| formula | space group | method | interband imaginary permittivity ε″ at 0.5 eV | interband imaginary permittivity ε″ at 0.75 eV | interband imaginary permittivity ε″ at 1 eV | interband imaginary permittivity ε″ at 1.25 eV | interband imaginary permittivity ε″ at 1.5 eV | interband imaginary permittivity ε″ at 2 eV |
|---|---|---|---|---|---|---|---|---|
| orthorhombic La4ON3 | Cmmm | r²SCAN | 1.7 | 0.37 | 0.16 | 0.12 | 0.16 | 1.5 |